crystal  system  functional  remark  result
SiH(NMe2)3 adsorbed on bare monoclinic HfO2(001)  coverage 0.95 per nm², reacted: split into SiC4H13N2 (on Hf and O) and C2H6N (on Hf), 1 Si-N bond opened  RPBE-D3//r2SCAN+rVV10  not checked against measurements; the surface is metastable, as it has a lower form; other products may be lower  reactive adsorption energy from the gas (negative if exothermic) -2.63 eV
non-crystalline Ga-Zn oxide of metal composition Ga:Zn = 5:1  O atom (bonded to 3 Ga and 1 Zn; 3.95 Å from the defect) at an O vacancy (charge 0; the missing O was bonded to 3 Ga; nearest metals Ga at 1.5 Å, Ga at 1.6 Å, Ga at 2.3 Å, Ga at 3.4 Å and Ga at 3.4 Å)  r²SCAN  such values missed their lab check; a learned potential made the glass  quadrupole coupling C_Q of ¹⁷O 3.53 MHz; field-gradient asymmetry η 0.45